According to HSE06, monoclinic ClCsO2Rb (space group Cm) has a largest sphere-integrated O moment magnitude of 0.32 Bohr magnetons.
According to HSE06, monoclinic CoFe2O9Sr3 (space group C2/m) has a largest sphere-integrated Fe moment magnitude of 3.37 Bohr magnetons, a largest sphere-integrated Co moment magnitude of 2.70 Bohr magnetons and a largest sphere-integrated O moment magnitude of 0.22 Bohr magnetons.
According to HSE06, rhombohedral Ba4HfMn3O12 (space group R-3m) has a largest sphere-integrated Mn moment magnitude of 2.60 Bohr magnetons.
At the HSE06 level, LaRhPO (space group P4/nmm) shows a largest sphere-integrated Rh moment magnitude of 0.33 Bohr magnetons.
According to HSE06, LiCr2SbO6 (space group R3) has a largest sphere-integrated Cr moment magnitude of 2.50 Bohr magnetons.
According to HSE06, triclinic NaO6V3 (space group P-1) has a largest sphere-integrated V moment magnitude of 1.48 Bohr magnetons.
According to HSE06, monoclinic Br4CoTl2 (space group P2_1/m) has a largest sphere-integrated Co moment magnitude of 2.59 Bohr magnetons.
According to HSE06, tetragonal AgF8Fr2 (space group I4/mmm) has a largest sphere-integrated Ag moment magnitude of 0.38 Bohr magnetons and a largest sphere-integrated F moment magnitude of 0.23 Bohr magnetons.
At the HSE06 level, monoclinic LiO4PtRb3 (space group C2/c) shows a largest sphere-integrated Pt moment magnitude of 0.73 Bohr magnetons and a largest sphere-integrated O moment magnitude of 0.35 Bohr magnetons.
At the HSE06 level, trigonal AgAlCuF6 (space group P-31c) shows a largest sphere-integrated Cu moment magnitude of 0.83 Bohr magnetons.
At the HSE06 level, tetragonal Cl12Cs4FeSb (space group P4/mmm) shows a largest sphere-integrated Fe moment magnitude of 4.13 Bohr magnetons.
At the HSE06 level, rhombohedral Ba7Nb4O21Ta2 (space group R-3m) shows a largest sphere-integrated Nb moment magnitude of 0.44 Bohr magnetons.
According to HSE06, monoclinic C2H6ClCuN7 (space group P2_1/c) has a largest sphere-integrated Cu moment magnitude of 0.66 Bohr magnetons.
According to HSE06, tetragonal NiO6TaTi (space group P4_2nm) has a largest sphere-integrated Ni moment magnitude of 0.93 Bohr magnetons.
At the HSE06 level, monoclinic Ag2F14MgZr2 (space group C2/m) shows a largest sphere-integrated Ag moment magnitude of 0.61 Bohr magnetons.
According to HSE06, CuPdRh2O6 (space group Cmmm) has a largest sphere-integrated Cu moment magnitude of 0.75 Bohr magnetons, a largest sphere-integrated Rh moment magnitude of 0.38 Bohr magnetons, a largest sphere-integrated O moment magnitude of 0.20 Bohr magnetons and a largest sphere-integrated Pd moment magnitude of 0.20 Bohr magnetons.
According to HSE06, VCl2F (space group C2/m) has a largest sphere-integrated V moment magnitude of 1.51 Bohr magnetons.
At the HSE06 level, Pr2MgIrO6 (space group P21/c) (remark: 4f moments left out) shows a largest sphere-integrated Ir moment magnitude of 0.51 Bohr magnetons.
According to HSE06, CeCr(BO3)2 (space group R-3) has a largest sphere-integrated Cr moment magnitude of 2.49 Bohr magnetons and a largest sphere-integrated Ce moment magnitude of 0.96 Bohr magnetons.
According to HSE06, monoclinic K3P2 (space group C2/c) has a largest sphere-integrated P moment magnitude of 0.15 Bohr magnetons.
At the HSE06 level, rhombohedral FeLiO6Pm2 (space group R-3) (remark: 4f moments left out) shows a largest sphere-integrated Fe moment magnitude of 2.67 Bohr magnetons.
At the HSE06 level, Ba3Cr2PuO9 (space group P-3m1) shows a largest sphere-integrated Cr moment magnitude of 2.41 Bohr magnetons.
At the HSE06 level, Na3Ni2PdO6 (space group C2/m) shows a largest sphere-integrated Ni moment magnitude of 1.45 Bohr magnetons.
At the HSE06 level, triclinic C9H12Br2CuN4O3 (space group P-1) shows a largest sphere-integrated Cu moment magnitude of 0.72 Bohr magnetons.